DFT results

When electrons in alpha-PbF2 in Pnma is calculated with r2SCAN + SOC, the 300 K Seebeck coefficient when doped to 1e+18 carriers per cubic centimeter is -534 μV/K, the 300 K Seebeck coefficient when doped to 1e+19 carriers per cubic centimeter is -340 μV/K, the 300 K Seebeck coefficient when doped to 1e+20 carriers per cubic centimeter is -178 μV/K and the 300 K Seebeck coefficient when doped to 1e+21 carriers per cubic centimeter is -90 μV/K.
We ran r2SCAN + SOC on electrons in rock salt GeSe (remark: The undoped crystal's own electrons and holes change the coefficient by 10 μV/K or more up to 10¹⁹ per cm³ at 300 K, up to 10¹⁹ at 600 K and up to 10²⁰ at 900 K, and the second set's often at heavier doping and lower temperature too. Those values, of which some even have their sign reversed, hang on the gap, and on giving electrons and holes the same relaxation time. r2SCAN usually makes a gap too narrow. HSE06 gives these bands a gap of 0.14 eV) and found that its 300 K Seebeck coefficient when doped to 1e+18 carriers per cubic centimeter is -19 μV/K, its 300 K Seebeck coefficient when doped to 1e+19 carriers per cubic centimeter is -196 μV/K, its 300 K Seebeck coefficient when doped to 1e+20 carriers per cubic centimeter is -102 μV/K and its 300 K Seebeck coefficient when doped to 1e+21 carriers per cubic centimeter is -58 μV/K.
When electrons in CsSn2Br5 in I4/mcm, No. 140 is calculated with r2SCAN + SOC, the 300 K Seebeck coefficient when doped to 1e+18 carriers per cubic centimeter is -484 μV/K, the 300 K Seebeck coefficient when doped to 1e+19 carriers per cubic centimeter is -286 μV/K, the 300 K Seebeck coefficient when doped to 1e+20 carriers per cubic centimeter is -98 μV/K and the 300 K Seebeck coefficient when doped to 1e+21 carriers per cubic centimeter is -53 μV/K.
When electrons in Rb2H7P3O9 in P-1, No. 2 is calculated with r2SCAN + SOC, the 300 K Seebeck coefficient when doped to 1e+18 carriers per cubic centimeter is -592 μV/K, the 300 K Seebeck coefficient when doped to 1e+19 carriers per cubic centimeter is -394 μV/K, the 300 K Seebeck coefficient when doped to 1e+20 carriers per cubic centimeter is -207 μV/K and the 300 K Seebeck coefficient when doped to 1e+21 carriers per cubic centimeter is -52 μV/K.
When holes in BaSrCu2S2F2 in P4mm is calculated with r2SCAN + SOC, the 300 K Seebeck coefficient when doped to 1e+18 carriers per cubic centimeter is 651 μV/K, the 300 K Seebeck coefficient when doped to 1e+19 carriers per cubic centimeter is 453 μV/K, the 300 K Seebeck coefficient when doped to 1e+20 carriers per cubic centimeter is 257 μV/K and the 300 K Seebeck coefficient when doped to 1e+21 carriers per cubic centimeter is 75 μV/K.
When electrons in Ca2ZrTiGe2O10 in P-1, No. 2 is calculated with HSE06 + SOC, the 300 K Seebeck coefficient when doped to 1e+18 carriers per cubic centimeter is -610 μV/K, the 300 K Seebeck coefficient when doped to 1e+19 carriers per cubic centimeter is -413 μV/K, the 300 K Seebeck coefficient when doped to 1e+20 carriers per cubic centimeter is -231 μV/K and the 300 K Seebeck coefficient when doped to 1e+21 carriers per cubic centimeter is -94 μV/K.
We ran r2SCAN + SOC on holes in Sc2Ir5SiB2 in P4/mbm, No. 127 (remark: The undoped crystal's own electrons and holes change the coefficient by 10 μV/K or more up to 10²¹ per cm³ at 300 K, up to 10²¹ at 600 K and up to 10²¹ at 900 K, and the second set's often at heavier doping and lower temperature too. Those values, of which some even have their sign reversed, hang on the overlap, and on giving electrons and holes the same relaxation time. r2SCAN can close a real gap. HSE06 gives these bands no gap) and found that its 300 K Seebeck coefficient when doped to 1e+18 carriers per cubic centimeter is -20 μV/K, its 300 K Seebeck coefficient when doped to 1e+19 carriers per cubic centimeter is -20 μV/K, its 300 K Seebeck coefficient when doped to 1e+20 carriers per cubic centimeter is -21 μV/K and its 300 K Seebeck coefficient when doped to 1e+21 carriers per cubic centimeter is -29 μV/K.
We ran r2SCAN + SOC on electrons in MgZn2-type HfAl2 (remark: The undoped crystal's own electrons and holes change the coefficient by 10 μV/K or more up to 10²¹ per cm³ at 300 K, up to 10²¹ at 600 K and up to 10²¹ at 900 K, and the second set's often at heavier doping and lower temperature too. Those values hang on the overlap, and on giving electrons and holes the same relaxation time. HSE06 gives these bands no gap) and found that its 300 K Seebeck coefficient when doped to 1e+18 carriers per cubic centimeter is -12 μV/K, its 300 K Seebeck coefficient when doped to 1e+19 carriers per cubic centimeter is -12 μV/K, its 300 K Seebeck coefficient when doped to 1e+20 carriers per cubic centimeter is -16 μV/K and its 300 K Seebeck coefficient when doped to 1e+21 carriers per cubic centimeter is -31 μV/K.